crystal, symmetry, theory, log moment slope with log volume, hydrostatic bulk modulus [GPa]
Zr2Fe7, C2/m, DFT (r2SCAN), 0.93, 142